compound; symmetry; system; experiment; method; remark; result
In9Ag2Ca3; Immm, #71; -; -; DFT (r2SCAN); -; magnetization M 0.0 μB/atom
ordered HgSe0.5S0.5; I-42d, #122; -; -; r2SCAN+rVV10; -; enthalpy of formation -0.2 eV atom⁻¹
RhBiTe; P2_13, #198; -; -; hybrid DFT (HSE06); -; "theoretical min. direct gap 0.62 eV; bandgap calculated with spin–orbit coupling (SOC) 0.28 eV"
ZrMg6O8; Fm-3m, #225; -; -; hybrid DFT (HSE06); -; enthalpy of formation -2.8 eV atom⁻¹
LaNbGe3; P63/mmc; -; -; r2SCAN+rVV10; -; "spectral width of the hyperbolic region 0.00 eV; C* value in CIELAB colour space 2; perceptual lightness L* 76; colour coordinate a* 1; b* component in CIE L*a*b* color space -1; plasma energy (minimum over polarisation directions) 3.07 eV"
Cu2ZnSnS4; I-42m; -; -; hybrid DFT (HSE06); -; theoretical bandgap energy 1.3 eV
WMg3O6; P2_1/c, #14; -; -; hybrid DFT (HSE06); -; "theoretical min. direct gap 4.78 eV; ρ_calc 5.75 g cm⁻³; formation energy with respect to competing phases 64 meV atom⁻¹"
MgSi2O5; Pbam; -; -; a fit to the RPA's screening (on r2SCAN's bands); -; range-separation parameter μ 1.52 Å⁻¹
perovskite calcium metastannate; -; -; thermal conductivity 0.0333 W/(cm K) (338.6 K, specimen density 5.08 g/cm3, 0.57% water absorption); Boltzmann equation in r2SCAN; -; "relative coherence contribution to the lattice thermal conductivity at room temperature (BTE, r2SCAN) 7.82 %; anisotropy factor κ_lat(max)/κ_lat(min) at room temperature from the BTE with the r2SCAN meta-GGA 1.06; lowest directional κ_L at room temperature (r2SCAN, phonon BTE) 6.67 W/mK; mean relative spectral width of the phonon modes at room temperature from Boltzmann transport theory at the r²SCAN level 1.95 %; avg. lattice thermal conductivity (LTC) at room temperature with the r2SCAN meta-GGA 6.88 W/mK"
CrSr3O6; Cmc2_1, #36; -; -; DFT (r2SCAN); -; "ρ_calc 3.95 g cm⁻³; formation energy with respect to competing phases 82 meV atom⁻¹; E_coh per atom 5.23 eV atom⁻¹"
In3GaP4; P-43m; (100) surface; -; r2SCAN+rVV10; -; surface energy γ 0.7 J m-2
Ni3Rb4F10; I4/mmm, #139; -; -; r2SCAN+U; -; "G 31 GPa; Young's modulus of elasticity 80 GPa"
MoCr2; Fd-3m; (311) surface, no spin; -; r2SCAN+rVV10; -; electron work function 4.7 eV
GaYO3; R-3, #148; (2-1-13) surface plane; -; DFT (r2SCAN); -; valence band maximum below the vacuum level 6.0 eV
Sc6Fe2Hg; Immm; -; -; DFT (r2SCAN); -; magnetization M 0.1 μB/atom
Bi5Se8; F-43m, #216; -; -; r2SCAN+rVV10; -; atomic volume 33 A^3/atom
TiScAs; P4/nmm, #129; -; -; DFT (r2SCAN); -; bulk elastic modulus 114 GPa
HfScN2; R-3m, #166; -; -; Eliashberg theory (on r2SCAN's linear response, with PBEsol's spin-orbit correction); -; "λ⟨ω²⟩ (r2SCAN, with any SOC correction) 979 meV²; logarithmic moment ω_log of the Eliashberg spectral function at the r2SCAN level, after any spin-orbit correction 37.6 meV"
InGeTe3; R-3, #148; -; -; vdW-DF-cx; -; enthalpy of formation -0.2 eV atom⁻¹
CuMg2V2O8; P21/c; -; -; r2SCAN+U with independent particles and r2SCAN+U's gap, at long wavelengths; -; "long-wavelength birefringence in the independent-particle approximation 0.137; static refractive index in the independent-particle approximation 2.20"
CrFeCo4Al2; R-3m; -; -; DFT (r2SCAN); -; enthalpy of formation -0.3 eV atom⁻¹
pyrite-type MgSe2; -; -; -; r2SCAN's bands fitted to HSE06's (with spin-orbit coupling); -; HSE06 band gap of the underlying bands, including spin–orbit coupling 2.62 eV
Mo2MgO4; Fd-3m, #227; (100) surface plane; -; r2SCAN+U; may be polar; surface energy γ 1.9 J m-2
AgNa2P; Cmcm, #63; -; -; DFT (r2SCAN); -; magnetization M 0.0 μB/atom